{"formula": "Al2PAs", "sg": "R3m", "case": "+1.5% uniaxial strain parallel to [0001]", "xc": "PBEsol", "strain energy [meV atom⁻¹]": 1.990, "uniaxial stress (tension positive) [GPa]": 2.015}
{"formula": "Hf4CN3", "sg": "Cmmm", "case": "+0.5% isotropic strain within the (001) plane", "xc": "PET-MAD-S 1.6 (machine-learned potential)", "strain energy [meV atom⁻¹]": 0.840, "⟨σ∥⟩ (tension positive) [GPa]": 2.252}
{"formula": "Ga7Te10", "sg": "R32", "case": "-1% isotropic strain within the (0001) plane", "xc": "PET-MAD-S 1.6 (machine-learned potential)", "strain energy [meV atom⁻¹]": 0.960, "⟨σ∥⟩ (tension positive) [GPa]": -0.502}
{"formula": "sinoite (Si2N2O)", "case": "+2% uniaxial strain parallel to [100]", "xc": "PET-OMat-S (machine-learned potential)", "strain energy [meV atom⁻¹]": 4.189, "uniaxial stress (tension positive) [GPa]": 5.558}
{"formula": "SnSiGe2", "sg": "P3m1", "case": "-1.5% isotropic strain within the (0001) plane", "xc": "PBEsol", "strain energy [meV atom⁻¹]": 5.316, "⟨σ∥⟩ (tension positive) [GPa]": -2.006}
{"formula": "MgZnO2", "sg": "P3m1", "case": "uniaxial strain ∥ [11-20]: -2.4%, transverse dimensions constant", "xc": "PET-OMAD-S (machine-learned potential)", "strain energy [meV atom⁻¹]": 4.237, "uniaxial stress (tension positive) [GPa]": -4.819}
{"formula": "ScZnAlO4", "sg": "R3m", "case": "ε_biax = +2% in the (0001) plane, all other strains zero", "xc": "rigid-ion Morse (force field)", "strain energy [meV atom⁻¹]": 11.38, "⟨σ∥⟩ (tension positive) [GPa]": 8.098}
{"formula": "MgSn3Zn2O6", "sg": "Pm", "case": "ε_biax = -1.5% in the (001) plane, all other strains zero", "xc": "MACE-MPA-0+D3(BJ) (machine-learned potential)", "strain energy [meV atom⁻¹]": 3.326, "⟨σ∥⟩ (tension positive) [GPa]": -2.434}
{"formula": "ScHS2", "sg": "Cmc2_1", "case": "+1% isotropic strain within the (010) plane", "xc": "PET-OMat-S+D3(BJ) (machine-learned potential)", "strain energy [meV atom⁻¹]": 1.215, "⟨σ∥⟩ (tension positive) [GPa]": 1.042}
{"formula": "Al2NP", "sg": "P3m1", "case": "+2.4% isotropic strain within the (10-10) plane", "xc": "PET-MAD-S 1.6 (machine-learned potential)", "strain energy [meV atom⁻¹]": 13.56, "⟨σ∥⟩ (tension positive) [GPa]": 5.903}
{"formula": "Ni2Cu3", "sg": "C2/m", "case": "-1% isotropic strain within the (001) plane", "xc": "MACE-MPA-0 (machine-learned potential)", "strain energy [meV atom⁻¹]": 1.572, "⟨σ∥⟩ (tension positive) [GPa]": -2.244}
{"formula": "51R-SiC", "sg": "R3m", "case": "+1.5% biaxial strain in the (0001) plane, other dimensions held", "xc": "MACE-MPA-0 (machine-learned potential)", "strain energy [meV atom⁻¹]": 8.557, "⟨σ∥⟩ (tension positive) [GPa]": 8.421}
{"formula": "LiGaO2", "sg": "P4/mmm", "case": "+0.8% uniaxial strain parallel to [001]", "xc": "SevenNet-l3i5+D3(BJ) (machine-learned potential)", "strain energy [meV atom⁻¹]": 0.746, "uniaxial stress (tension positive) [GPa]": 3.510}
{"formula": "SiGe", "sg": "Cm", "case": "-0.8% isotropic strain within the (010) plane", "xc": "r2SCAN", "strain energy [meV atom⁻¹]": 1.758, "⟨σ∥⟩ (tension positive) [GPa]": -1.627}
{"formula": "Mo2SSeTe2", "sg": "P3m1", "case": "ε_biax = +2% in the (0001) plane, all other strains zero", "xc": "LDA", "strain energy [meV atom⁻¹]": 10.71, "⟨σ∥⟩ (tension positive) [GPa]": 4.076}
{"formula": "rhombohedral BaTiO3", "sg": "R3m", "case": "+3% uniaxial strain parallel to [0001]", "xc": "rigid-ion Morse (force field)", "remark": "doubtful", "strain energy [meV atom⁻¹]": 10.67, "uniaxial stress (tension positive) [GPa]": 8.819}
{"formula": "HfPtS4", "sg": "P2/m", "case": "-0.75% isotropic strain within the (100) plane", "xc": "LDA", "strain energy [meV atom⁻¹]": 1.110, "⟨σ∥⟩ (tension positive) [GPa]": -1.169}
{"formula": "Pt3SSe5", "sg": "R3", "case": "ε_biax = +3% in the (0001) plane, all other strains zero", "xc": "PBE+D3(BJ)", "strain energy [meV atom⁻¹]": 25.91, "⟨σ∥⟩ (tension positive) [GPa]": 6.734}
{"formula": "HfSiO4", "sg": "F-43m", "case": "-2.25% biaxial strain in the (001) plane, other dimensions held", "xc": "PBEsol", "strain energy [meV atom⁻¹]": 17.15, "⟨σ∥⟩ (tension positive) [GPa]": -5.562}
{"formula": "GeSiN2O", "sg": "P2_1", "case": "-1.5% isotropic strain within the (010) plane", "xc": "MACE-MPA-0 (machine-learned potential)", "strain energy [meV atom⁻¹]": 4.049, "⟨σ∥⟩ (tension positive) [GPa]": -3.312}
{"formula": "In3AlN4", "sg": "Pm", "case": "-2.25% uniaxial strain along [010], other dimensions held", "xc": "GFN1-xTB (tight binding)", "strain energy [meV atom⁻¹]": 3.537, "uniaxial stress (tension positive) [GPa]": -3.048}
{"formula": "GeSi8C", "sg": "Imm2", "case": "[010]–[100] shear strain: +2.25%", "xc": "GFN1-xTB (tight binding)", "strain energy [meV atom⁻¹]": 1.129, "shear stress τ [GPa]": 0.820}
{"formula": "Fe6CoNi5", "sg": "P4/mmm", "case": "+2% isotropic strain within the (001) plane", "xc": "PBEsol", "remark": "doubtful", "strain energy [meV atom⁻¹]": 5.228}
{"formula": "MgZn3O4", "sg": "P3m1", "case": "-1.6% biaxial strain in the (0001) plane", "xc": "rigid-ion Morse (force field)", "strain energy [meV atom⁻¹]": 3.488, "⟨σ∥⟩ (tension positive) [GPa]": -3.059}